DFT results

acetylacetone (enol) adsorbed on Si(111), with one OH on each top Si atom, not dissociated, surface concentration 0.87E14 cm-2 / r2SCAN+rVV10 (remark: not checked against measurements; an idealized termination) / adsorption energy, defined as E(adsorbate/surface) − E(surface) − E(free adsorbate) -0.84 eV
Mo(CO)6 adsorbed on hydroxylated monoclinic HfO2(001), with 7.6 bridging OH per nm², coverage 0.95 per nm², intact / RPA+rSE@PBEsol//r2SCAN+rVV10 (remark: not checked against measurements) / adsorption energy, defined as E(adsorbate/surface) − E(surface) − E(free adsorbate) -0.71 eV
CH3OH on the cymene-covered Ru(10-15) surface (0.6 cymene nm⁻²), 1.69 nm² cell, cymene: p-cymene / rev-vdW-DF2 (remark: this method missed its lab check on clean surfaces; the search may have missed a lower arrangement of the layer) / energy of adsorption (negative = exothermic) -0.94 eV
atomic N adsorbed on β-Si3N4(0001) with 6.0 Si-H and 6.0 NH per nm², coverage of 0.67 nm⁻² / ωB97M-V//r2SCAN+rVV10 (remark: not checked against measurements; at best metastable, as a reacted form is lower in r2SCAN+rVV10; a bond of the surface opens) / adsorption energy, defined as E(adsorbate/surface) − E(surface) − E(free adsorbate) -1.70 eV / adsorption energy E_ads, with ½ E(N2) as the adsorbate reference 3.31 eV
Zr(NMe2)4 adsorbed on fluorinated bixbyite In2O3(111), with 3.4 bridging F per nm², not dissociated, surface concentration 0.56E14 cm-2 / rev-vdW-DF2//r2SCAN+rVV10 (remark: not checked against measurements; a bond of the surface opens) / adsorption energy, defined as E(adsorbate/surface) − E(surface) − E(free adsorbate) -2.50 eV
SiCl4 on Co/Si-terminated CoSi(100) with preadsorbed Cp (1.9 nm⁻²), supercell area of 1.56 nm² / rev-vdW-DF2 (remark: this method missed its lab check on clean surfaces) / energy of adsorption (negative = exothermic) -0.70 eV
C2H4/TiN(111) (Ti-terminated, clean), not dissociated, surface concentration 1.08E14 cm-2 / RPBE (remark: the same calculation in r2SCAN+rVV10 missed its lab check; the slab's magnetism is unchecked; at best metastable, as a reacted form is lower in r2SCAN+rVV10) / adsorption energy, defined as E(adsorbate/surface) − E(surface) − E(free adsorbate) -1.69 eV
RuCp2 adsorbed on α-cristobalite SiO2(101) with 4.9 Cl per nm², not dissociated, surface concentration 0.61E14 cm-2 / HSE06-D3//r2SCAN+rVV10 (remark: not checked against measurements) / adsorption energy, defined as E(adsorbate/surface) − E(surface) − E(free adsorbate) -0.52 eV